[r2SCAN] BaPb7Si4O16 (space group #6): hole mass (harmonic mean over directions) = 1.829 m_e
[r2SCAN] CaPbBi2As2O12 (space group #5): hole mass (harmonic mean over directions) = 0.849 m_e, energy of mixing from CaBiAsO6 and PbBiAsO6 in the P312 structure = 6.258 meV/atom